Computed values

Within HSE06, Co on Ba's site in rhombohedral BaTiO3 in R3m is found to have a distance from the Co atom to its nearest neighbour, O (charge +3) of 1.84 Å, a displacement of the Co atom from the lattice site (charge +3) of 1.39 Å, a distance from the Co atom to its nearest neighbour, O (charge 0) of 2.03 Å, a displacement of the Co atom from the lattice site (charge 0) of 1.13 Å, a distance from the Co atom to its nearest neighbour, O (charge -1) of 2.04 Å and a displacement of the Co atom from the lattice site (charge -1) of 1.04 Å.
Within r2SCAN, Co on Ti's site in anatase TiO2 in I41/amd is found to have a distance from the Co atom to its nearest neighbour, O (charge +4) of 1.75 Å, a displacement of the Co atom from the lattice site (charge +4) of 0.25 Å, a distance from the Co atom to its nearest neighbour, O (charge -2) of 1.97 Å and a displacement of the Co atom from the lattice site (charge -2) of 0.04 Å.